{"compound": "GaMgSm", "space_group": "P-62m", "method": "r2SCAN meta-GGA", "(ρλ)_max (worst transport axis) [×10⁻¹⁶ Ω m²]": 198}
{"compound": "LaYGaAl", "space_group": "Amm2", "method": "r2SCAN meta-GGA", "5d-projected electron count per La site in the occupied bands": 2.2, "normalized first moment of the occupied La 5d projected density of states about EF [eV]": -1.43, "4f-projected electron count per La site in the occupied bands": 0.1, "normalized first moment of the occupied La 4f projected density of states about EF [eV]": -0.93, "4d-projected electron count per Y site in the occupied bands": 1.8, "normalized first moment of the occupied Y 4d projected density of states about EF [eV]": -1.32}
{"compound": "NiPS4", "space_group": "C2/m", "method": "r²SCAN+rVV10", "remark": "metallic, and in good metals electrons carry most of the heat", "Pugh's ductility index (B/G)": 1.67, "longitudinal speed of sound [km s⁻¹]": 4.96, "transverse elastic wave velocity vt [km s⁻¹]": 2.86, "Debye sound velocity vD [km s⁻¹]": 3.17, "Debye temperature [K]": 365, "κL,min [W/m-K]": 0.89}
{"compound": "Ni3Sn2V(PO4)6", "space_group": "R3", "method": "HSE06 hybrid DFT", "largest magnitude of the magnetisation integrated over one Ni-centred atomic sphere [μ_B]": 1.73, "largest magnitude of the magnetisation integrated over one V-centred atomic sphere [μ_B]": 0.79}